Formula, Space group, Case, Functional, Remark, Result
amorphous oxide of In and Ga in the atomic ratio 2:1, -, "In atom (with a share of the trapped electrons; neighbours O at 2.16, 2.18, 2.18 and 2.21 Å; nearest metal In at 2.83 Å; 2.98 Å from the defect) at interstitial H (charge -1; as a hydroxyl; nearest metals In at 2.8 Å, In at 2.9 Å, Ga at 2.9 Å, In at 3.0 Å and In at 3.1 Å)", r2SCAN meta-GGA, "a learned potential made the glass; metals trap two of the electrons, and in HSE06 such forms are almost never as stable as charge +1; includes a lasting rearrangement of the glass", "change in atomic-sphere s occupancy Δn_s (same atom, with the defect minus without) 0.06"
a-In–Ga–Zn–O with cation ratio In:Ga:Zn = 3:2:1, -, "O atom (bonded to 4 In; 3.01 Å from the defect) at interstitial H (charge +1; as a hydroxyl; nearest metals In at 2.3 Å, In at 2.5 Å, In at 2.6 Å, Zn at 2.7 Å and In at 2.8 Å)", LAK on r²SCAN geometries, such values missed their lab check; a learned potential made the glass, ¹⁷O quadrupole coupling constant (C_Q) -1.43 MHz
clean (0001) surface of β-Si3N4, -, "surface N atom (bonded to 2 Si, and to Si of the adsorbate; 0.2 Å below the adsorbate-free surface's top heavy atom) beside the adsorbed product of the step SiCl3* → SiCl2* + Cl* (earlier: Si2Cl6 dissociates at its bond to SiCl3; SiCl3 = trichlorosilyl), surface coverage 0.67 nm⁻²", PBEsol ΔSCF on r²SCAN+rVV10 geometries, "its lab check passed, but had no case like this; the surface is metastable, as it has a lower form; the product may have lower forms", "N 1s binding energy (referenced to the vacuum level of the adsorbate-free surface, calibrated to one measured line) 403.65 eV; E_B(N 1s) − E_B(substrate N 1s) 0.84 eV"
InSb (F-43m) with Hg on 3.12% of the In sites (4.5×10²⁰ cm⁻³), -, "periodic array of neutral dopants, at the undoped r2SCAN+rVV10 lattice, no spin-orbit coupling", r2SCAN meta-GGA, the same calculation in HSE06 missed its lab check, Burstein–Moss shift of the undoped host at the same hole concentration in the rigid-band approximation 0.404 eV; optical hole mass with E_F shifted rigidly in the undoped host bands to give the same hole count 0.375 m_e; unscreened intraband plasma energy ħω_p of the dopant-free host with the Fermi level rigidly shifted to the same hole density 1.29 eV
reaction Ni(CH2CHCH2)2(a) + H(a) → Ni(CH2CHCH2)(a) + CH3CHCH2(a) on Ni/Si-terminated (010) NiSi (axis setting b < a < c), -, -, optB88-vdW//rev-vdW-DF2, "the same calculation in rev-vdW-DF2 missed its lab check; a much lower path may exist; only an estimate, as no saddle converged", activation energy relative to the separately adsorbed reactants 2.07 eV
ordered Hf0.5Zr0.5O2, Pc, "H interstitial next to Sc at the Hf position (H_i–Sc_Hf), polar orthorhombic phase, Hf and Zr in alternate (001) planes, charge -1, spin 1/2, about C1 symmetry, nucleus: Zr with 7 O at 2.05 to 2.25 Å, 3.54 Å from the atom with the most spin", DD-PBE0 on HSE06 geometries, "hardly checked against measurements for such a metal; this charge is never the stable one; much of the isotropic part may be the PAW potential's error; the isotropic part is numerically unsure by about 3 MHz; the orbital term is left out, and may be large; the isotropic part lacks core polarization", ⁹¹Zr isotropic hyperfine coupling constant -13.3 MHz
homogeneous gas reaction in which IrCl3 oxidatively adds SiH2Cl2 to afford IrH(SiHCl2)Cl3, -, -, PW6B95-D3(BJ)//ωB97X-D3(BJ), "the same calculation in ωB97M-V missed its lab check on transition metals' reaction enthalpies; a species has a lower, rearranged form; strong spin-orbit coupling is left out; a species is a high-lying triplet, not what would really form", heat of reaction ΔH at 298 K -103.7 kJ mol⁻¹
m-HfO2(-111) fluorinated to 18.3 F atoms/nm², -, "one impact of a neutral 50 eV Ar atom, at 75° polar incidence onto a 0 K slab, trajectory passing 0.66 Å from F 1.8 Å over the top and 1.29 Å from F 1.0 Å over the top, depths measured from the host's highest atom, positive downward, negative above", r²SCAN molecular dynamics, "one trajectory, not a mean", depth coordinate of the projectile at time 26 fs -3.69 Å; depth coordinate of the projectile at time 30.1 fs -3.54 Å; depth coordinate of the projectile at time 46.9 fs -2.98 Å; depth coordinate of the projectile at time 54.7 fs -2.83 Å; depth coordinate of the projectile at time 61.7 fs -2.96 Å; depth coordinate of the projectile at time 77.5 fs -3.48 Å
amorphous oxide of Ga and Zn in the atomic ratio 5:1, -, "O atom (bonded to 3 Ga and 1 Zn; to 3 Ga without the defect; 2.80 Å from the defect) at an O vacancy holding one H (charge -1; as H on metal; the missing O was bonded to 3 Ga; nearest metals Ga at 1.6 Å, Ga at 1.7 Å, Ga at 2.1 Å, Ga at 3.2 Å and Ga at 3.6 Å)", r2SCAN meta-GGA, such values missed their lab check; a learned potential made the glass; metals trap two of the electrons, ¹⁷O quadrupole coupling constant (C_Q) -3.35 MHz; EFG asymmetry parameter η 0.40
reaction C2H2* → 2 CH* on Al-terminated D023-ZrAl3(110), -, -, r²SCAN+rVV10//rev-vdW-DF2, not checked against measurements, "surface reaction energy ΔE, each adsorbate in its own cell 0.02 eV"
α-cristobalite SiO2(101) surface with 4.9 single silanol groups per nm², -, "band of the O-H stretch of weakly hydrogen-bonded OH bonded to Si (the higher in wavenumber of 2 such; 2 modes per cell) at the reacting site before the step O-HfCl3* + O → O-HfOCl2* + Cl (earlier: HfCl4 binds at O-H and loses Cl as HCl), 1.6 nm² per periodic cell", DFT (PBEsol), "not checked against measurements; rough, from few k-points", in-plane IR intensity per cell (x + y) 660 km/mol
aqueous cleavage of the Si-O bond of Si(C(CH3)3)(OH)2-OSiH3 (a cluster model of a low-k film or a silane's monolayer) by HF, -, "explicit solvation by 3 further H2O, 1 mol dm⁻³ etchant, by an associative mechanism", r²SCAN-D4/SMD//B3LYP-D4, this method missed its lab check, Δ‡G at 25 °C (greatest increase from the reactants or any preceding local minimum) 71.2 kJ mol⁻¹; lg(k/s⁻¹) per bond from Eyring theory at 25 °C and c(etchant) = 1 mol/L 0.3